With r2SCAN + spin-orbit coupling, we obtain for electrons in the conduction band of InGa3Sb4 (P-43m, no. 215) (remark: The undoped crystal's own electrons and holes change the coefficient by 10 μV/K or more up to 10¹⁸ per cm³ at 600 K and up to 10¹⁹ at 900 K, and the second set's often at heavier doping and lower temperature too. Those values hang on the gap, and on giving electrons and holes the same relaxation time. r2SCAN can close a real gap) a Seebeck coefficient α for a doping density of 1e+18/cm³ at 900 K of -122 μV K⁻¹, a Seebeck coefficient α for a doping density of 1e+19/cm³ at 900 K of -199 μV K⁻¹ and a Seebeck coefficient α for a doping density of 1e+20/cm³ at 900 K of -173 μV K⁻¹. Calculations on electrons in the conduction band of Mg2SnF6 (P-31m, no. 162) with HSE06 + spin-orbit coupling yield a Seebeck coefficient α for a doping density of 1e+18/cm³ at 900 K of -730 μV K⁻¹, a Seebeck coefficient α for a doping density of 1e+19/cm³ at 900 K of -532 μV K⁻¹, a Seebeck coefficient α for a doping density of 1e+20/cm³ at 900 K of -337 μV K⁻¹ and a Seebeck coefficient α for a doping density of 1e+21/cm³ at 900 K of -158 μV K⁻¹.